{"compound": "magnesium aluminum boride Mg2Al3B10", "space_group": "P6/mmm, hexagonal", "system": "substitutional gallium on the aluminum site (Ga_Al) (site 1 of 2), 16.7% Ga substitution", "method": "DFT (PBEsol)", "D(E) averaged from about 0.4 eV below to about 0.4 eV above EF [states/eV per atom]": 0.124}
{"compound": "PdNi4", "system": "(110) film, about 8 Å thick ({210} on the underlying cubic axes)", "method": "PBEsol+DMFT", "largest long-lived d-shell local moment in the paramagnetic state [μB]": 0.856, "largest instantaneous d-electron local moment [μB]": 1.041, "QP mass enhancement": 3.366}
{"compound": "GeTiSe3", "space_group": "R-3, rhombohedral", "system": "two-dimensional (2D) nanosheet, 2-layer-thick film", "method": "r2SCAN meta-GGA", "maximum local spin moment [μB]": 0.000}
{"compound": "sodium palladium thallium fluoride NaPdTl2F6", "space_group": "I4/mmm, tetragonal", "system": "neutral native palladium interstitial (Pd_i), 30-site supercell", "method": "optPBE-vdW", "D(E) averaged from about 0.4 eV below to about 0.4 eV above EF [states/eV per atom]": 0.308}